First-principles data

* CsZnP [P-6m2, #187], uniaxially strained by -0.8% along [1-100]: HSE a 4.106 Å, c lattice constant 5.829 Å, D_calc 4.450 g/cc, ⟨dNN⟩ 2.830 Å, shortest Cs–neighbor distance in the first coordination shell 3.751 Å, maximum distance from Cs to its first-shell neighbors 4.138 Å
* C4Cl6 [C2/m, #12]: r2SCAN+D3(BJ) (remark: doubtful) a 8.526 Å, unit-cell parameter b 11.02 Å, ∠(a, c) of the conventional cell 107.3 deg
* ordered Ba0.5Sr0.25Ca0.25S [P2/m, #10]: HSE a 7.513 Å, unit-cell parameter b 4.338 Å, c lattice constant 7.540 Å, D_calc 3.801 g/cc, ⟨dNN⟩ 3.020 Å
* ScHSSe [Cmc21, #36]: HSE06+D3 a 3.813 Å, unit-cell parameter b 18.09 Å, c lattice constant 5.073 Å, D_calc 2.979 g/cc, ⟨dNN⟩ 2.004 Å
* CdZn3SnO6 [R3m, #160]: r²SCAN a 3.390 Å, c lattice constant 41.99 Å, D_calc 6.237 g/cc, ⟨dNN⟩ 2.017 Å, shortest Sn–neighbor distance in the first coordination shell 2.030 Å, maximum distance from Sn to its first-shell neighbors 2.262 Å
* Ba2EuSb2 [P-3m1]: GGA-PBEsol a 5.640 Å, c lattice constant 7.231 Å, D_calc 5.587 g/cc, ⟨dNN⟩ 3.396 Å
* In4Al2Sb3As3 [P-4m2], -1.2% biaxial strain in the (001) plane: r²SCAN a 4.328 Å, c lattice constant 18.84 Å, D_calc 5.191 g/cc, ⟨dNN⟩ 2.633 Å, shortest Sb–neighbor distance in the first coordination shell 2.652 Å, maximum distance from Sb to its first-shell neighbors 2.787 Å
* Mn4CoAl5 [P4/mmm, #123], biaxial ε∥ = -0.5%, (001) plane: r²SCAN a 2.739 Å, c lattice constant 17.25 Å, D_calc 5.308 g/cc, ⟨dNN⟩ 2.573 Å, shortest Mn–neighbor distance in the first coordination shell 2.620 Å, maximum distance from Mn to its first-shell neighbors 2.739 Å